DFT results

monoclinic ZrTiVCrGe$_{2}$ (P2$_{1}$/m)
functional: r²SCAN
formation energy: -0.57 eV atom⁻¹

tetragonal Ti$_{6}$CN$_{2}$ (P4$_{2}$/mnm)
functional: r²SCAN
formation energy: -1.23 eV atom⁻¹

hexagonal BaCu (P6$_{3}$/mmc)
functional: r²SCAN
formation energy: -0.04 eV atom⁻¹

monoclinic Co$_{3}$Se$_{4}$
functional: PBEsol
formation energy: -0.33 eV atom⁻¹
lab value: Co0.75Se (alloy, γ): formation enthalpy -54.5 kJ/mol (298.15 K, recalculated from 700 K with estimated heat capacity, electrochemical cell EMF)

tetragonal ordered Sn$_{0.5}$Ge$_{0.5}$N (I-42d)
functional: r2SCAN+rVV10
formation energy: 0.26 eV atom⁻¹

face-centered cubic Ni, without spin polarization
functional: r²SCAN
formation energy: 0.12 eV atom⁻¹

rhombohedral RhVS$_{3}$ (R3m)
functional: r2SCAN+rVV10
formation energy: -0.90 eV atom⁻¹

monoclinic NiWO$_{4}$ (P2/c)
functional: r2SCAN+U
formation energy: -1.94 eV atom⁻¹
lab value: formation enthalpy -1128.8 kJ/mol (monoclinic, 298 K)

trigonal CoC (P3m1)
functional: r2SCAN+rVV10
formation energy: 0.07 eV atom⁻¹

monoclinic La$_{2}$MgSnTe$_{6}$ (Pm)
functional: r2SCAN+rVV10
formation energy: -1.23 eV atom⁻¹

NbWS5 (Pm)
functional: r2SCAN+rVV10
formation energy: -0.92 eV atom⁻¹

orthorhombic CoO(OH) (Pnma)
functional: r2SCAN+rVV10
formation energy: -1.30 eV atom⁻¹

trigonal MnFe$_{2}$Ni$_{9}$ (P-3m1)
functional: r²SCAN
formation energy: -0.17 eV atom⁻¹

Co2Au2Se5 (P2/m)
functional: r2SCAN+rVV10
formation energy: -0.18 eV atom⁻¹

tetragonal Pr$_{2}$Cd$_{3}$Sb$_{4}$ (I4/mmm)
functional: r2SCAN+rVV10
formation energy: -0.52 eV atom⁻¹

TiCu4As2P2 (R-3m)
functional: r2SCAN+rVV10
formation energy: -0.30 eV atom⁻¹

monoclinic Li$_{2}$Si$_{2}$O$_{5}$·10H$_{2}$O (C2)
functional: r²SCAN
formation energy: -1.43 eV atom⁻¹

ZnAl2Si2 (Cmcm)
functional: r²SCAN
formation energy: 0.03 eV atom⁻¹

La3ScGe3 (Pnma)
functional: r²SCAN
formation energy: -0.87 eV atom⁻¹

orthorhombic CsSrI$_{3}$ (Cmcm)
functional: SCAN
formation energy: -1.86 eV atom⁻¹

hexagonal Ag$_{3}$ZnO$_{2}$ (P6$_{3}$/mmc)
functional: r²SCAN
formation energy: -0.48 eV atom⁻¹

hexagonal MnGeTeO$_{6}$ (P6$_{3}$22)
functional: r2SCAN+U+rVV10
formation energy: -1.64 eV atom⁻¹

tetragonal MnTiN (P4/nmm)
functional: r²SCAN
formation energy: -1.26 eV atom⁻¹

orthorhombic Ni$_{2}$ZrO$_{5}$ (Cmcm)
functional: r2SCAN+U
formation energy: -1.88 eV atom⁻¹

Na10CaIn8TiS20 (P2/m)
functional: HSE06
formation energy: -1.11 eV atom⁻¹

rhombohedral Li$_{4}$Ti$_{5}$Sb$_{2}$Te$_{5}$ (R-3m)
functional: r²SCAN
formation energy: -0.80 eV atom⁻¹

orthorhombic MgHfMn$_{2}$ (Pmc2$_{1}$)
functional: r²SCAN
formation energy: -0.07 eV atom⁻¹

orthorhombic YbPaO$_{3}$ (Pnma)
functional: r²SCAN
formation energy: -3.48 eV atom⁻¹

ZrRh4Ir (F-43m)
functional: r²SCAN
formation energy: -0.17 eV atom⁻¹

cubic Ba$_{2}$MoTcO$_{6}$ (Fm-3m)
functional: r²SCAN
formation energy: -2.54 eV atom⁻¹

rhombohedral Cr$_{4}$CH$_{3}$ (R-3m)
functional: r²SCAN
formation energy: 0.02 eV atom⁻¹

rhombohedral Pd$_{2}$SnRuTe$_{6}$ (R-3m)
functional: r2SCAN+rVV10
formation energy: -0.18 eV atom⁻¹